First-principles data

Within DFT-PBEsol, tetragonal AgBiO2 (P4mm, tetragonal) is found to have a min. optical phonon freq. at Γ (imag. as negative) of 93.70 cm^-1.
Within rigid-ion Morse (force field), rhombohedral Ge2MgO6Zn (R3, rhombohedral) is found to have a min. optical phonon freq. at Γ (imag. as negative) of 169.0 cm^-1.
Within DFT-PBE, rhombohedral MgPbSSe (R3m, rhombohedral) is found to have a min. optical phonon freq. at Γ (imag. as negative) of 66.96 cm^-1.
Within CHGNet 0.3.0 (machine-learned potential), tetragonal FNiPSn (P4/mmm, tetragonal) is found to have a min. optical phonon freq. at Γ (imag. as negative) of -235.6 cm^-1.
Within r2SCAN+D3(BJ)-ATM, rock-salt OZn (Fm-3m, cubic) ((001) biaxial strain, ε = -1%) is found to have a min. optical phonon freq. at Γ (imag. as negative) of 200.9 cm^-1.
CuAlSSe (R3m) (-2.25% biaxial strain in the (11-20) plane, other dimensions held) was studied in DFT-PBE, where its min. optical phonon freq. at Γ (imag. as negative) equals 53.21 cm^-1.
ZrPtNi2Si4 (Pm) was studied in MACE-MPA-0 (machine-learned potential) (remark: doubtful: it relaxed to a cell whose proportions differ from the given one's by over 8%), where its min. optical phonon freq. at Γ (imag. as negative) equals 76.03 cm^-1.
Within DFT (r2SCAN), trigonal Al3InN4 (P3m1, trigonal) is found to have a min. optical phonon freq. at Γ (imag. as negative) of 99.18 cm^-1.